Computed values

compound  case  method  remark  result
cubic SrTiO3 (Pm-3m) doped with Ce on 12.5% of the Ti sites (2.1×10²¹ cm⁻³)  periodic array of neutral dopants, at the undoped r2SCAN lattice  r2SCAN meta-GGA  not checked against measurements; forms that distort the whole host were lower  mean linear eigenstrain of the cell 1.747 %; (Δa/a)/N_dopant 8.33 Å3; computed band gap change due to dopant-induced lattice strain alone -0.117 eV
HfS2:Nb (space group P-3m1) with Nb substituting 2.08% of Hf, [Nb_Hf] = 3.1×10²⁰ cm⁻³  bulk layered crystal, periodic array of neutral dopants, at the undoped r2SCAN+rVV10 lattice, site symmetry 2/m  r2SCAN+rVV10  not checked against measurements; another form is close in energy, and other methods may prefer it  mean linear eigenstrain of the cell -0.060 %; c-axis lattice strain upon cell relaxation -0.006 %; lattice strain perpendicular to the c axis upon cell relaxation -0.087 %; (Δa/a)/N_dopant -1.94 Å3; computed band gap change due to dopant-induced lattice strain alone -0.006 eV
heavily doped InGaZnO4 (R3m) in which 1.4×10²¹ manganese atoms per cm³ replace 11.1% of the gallium atoms  crystal with Ga and Zn in separate layers, periodic array of neutral dopants, at the undoped r2SCAN lattice  r2SCAN meta-GGA  not checked against measurements  mean linear eigenstrain of the cell 0.033 %; c-axis lattice strain upon cell relaxation -0.259 %; lattice strain perpendicular to the c axis upon cell relaxation 0.178 %; (Δa/a)/N_dopant 0.24 Å3; computed band gap change due to dopant-induced lattice strain alone 0.004 eV
GaSb (F-43m) with 6.25% of the Sb atoms replaced by Si (1.1×10²¹ cm⁻³)  periodic array of neutral dopants, at the undoped r2SCAN+rVV10 lattice  r2SCAN meta-GGA  -  mean linear eigenstrain of the cell -0.592 %; (Δa/a)/N_dopant -5.39 Å3
F-43m SiGe containing 7.3×10²⁰ cm⁻³ of Be_Si defects (3.12% of Si sites)  ordered alloy, periodic array of neutral dopants, at the undoped r2SCAN lattice  r2SCAN meta-GGA  not checked against measurements  mean linear eigenstrain of the cell -0.187 %; (Δa/a)/N_dopant -2.55 Å3; computed band gap change due to dopant-induced lattice strain alone -0.009 eV
F-43m AlSb containing 5.4×10²⁰ cm⁻³ of Te_Sb defects (3.12% of Sb sites)  periodic array of neutral dopants, at the undoped r2SCAN+rVV10 lattice  r2SCAN meta-GGA  not checked against measurements; rough, as the carriers share unlike valleys  mean linear eigenstrain of the cell -0.009 %; (Δa/a)/N_dopant -0.18 Å3; computed band gap change due to dopant-induced lattice strain alone 0.000 eV
GaP (F-43m) with Ge on 6.25% of the P sites (1.5×10²¹ cm⁻³)  periodic array of neutral dopants, at the undoped r2SCAN lattice  r2SCAN meta-GGA  not checked against measurements  mean linear eigenstrain of the cell 0.274 %; (Δa/a)/N_dopant 1.77 Å3; computed band gap change due to dopant-induced lattice strain alone 0.014 eV
anatase TiO2:F (I41/amd) with F_O on 3.12% of O sites, 1.8×10²¹ cm⁻³  periodic array of neutral dopants, at the undoped r2SCAN lattice  r2SCAN meta-GGA  not checked against measurements  mean linear eigenstrain of the cell 0.109 %; c-axis lattice strain upon cell relaxation -0.566 %; lattice strain perpendicular to the c axis upon cell relaxation 0.446 %; (Δa/a)/N_dopant 0.60 Å3; computed band gap change due to dopant-induced lattice strain alone -0.045 eV
3C-SiC (F-43m) with Se on 1.56% of the C sites (7.6×10²⁰ cm⁻³)  periodic array of neutral dopants, at the undoped r2SCAN lattice  r2SCAN meta-GGA  not checked against measurements  mean linear eigenstrain of the cell 0.333 %; (Δa/a)/N_dopant 4.40 Å3; computed band gap change due to dopant-induced lattice strain alone 0.006 eV
anatase TiO2:Ce (I41/amd) with Ce_Ti on 1.56% of Ti sites, 4.6×10²⁰ cm⁻³  periodic array of neutral dopants, at the undoped r2SCAN lattice  r2SCAN meta-GGA  not checked against measurements  mean linear eigenstrain of the cell 0.272 %; c-axis lattice strain upon cell relaxation 0.479 %; lattice strain perpendicular to the c axis upon cell relaxation 0.168 %; (Δa/a)/N_dopant 5.95 Å3; computed band gap change due to dopant-induced lattice strain alone 0.002 eV